Calculated properties

formula, symmetry, case, method, remark, valence band maximum below the vacuum level [eV]
FrRb2TaTe4, "I-42m, #121", "(100) surface, 8.7 Å film", HISS, -, 5.46
CuIn2Se3Cl, "Cm, #8", "(010) surface, 10.2 Å film", r²SCAN, -, 5.49
AsP3, "Cm, #8", "2D form, 2 layers", DFT-LDA, doubtful, 5.87
Ag2SnTiS4, "Pmn2_1, #31", "(010) surface, 13.1 Å film", GGA-PBEsol, -, 5.50
BaLaS2F, "P4/nmm, #129", "(100) surface, 8.3 Å film", GGA-PBEsol, -, 5.14
InGaS2, P21/m, "(010) surface, 7.3 Å film", r2SCAN+rVV10, -, 5.34
AgAlS2, Pna21, "(010) surface, 15.7 Å film", r2SCAN+D4, -, 6.30
Rb2NiH4, "I4/mmm, #139", "(100) surface, 11.7 Å film", GAM, -, 3.19